Simulation summary

According to r²SCAN, BaHCl (P4/nmm) has a constant-volume specific heat capacity at 298 K of 0.328 J/g·K. At the r2SCAN+rVV10 level, PtSe4 (P2_1/c) shows a first moment of the normalized platinum partial phonon density of states of 134 cm-1 and a first moment of the normalized selenium partial phonon density of states of 156 cm-1.